Crystal & Case & Theory & Remark & Shortest pseudocubic lattice constant [Å] & Middle pseudocubic lattice constant [Å] & Longest pseudocubic lattice constant [Å] & Cell volume per formula unit [Å^3] & Maximum displacement from an ideal lattice site [Å] \\
\hline
NaCl-type SrO & stress-free, space group Fm-3m & r2SCAN+rVV10 & not checked against measurements & 5.142 & 5.142 & 5.142 & 33.99 & 0.00 \\
NaCl-type MgO & stress-free, space group Fm-3m & r2SCAN+rVV10 & not checked against measurements & 4.187 & 4.187 & 4.187 & 18.35 & 0.00 \\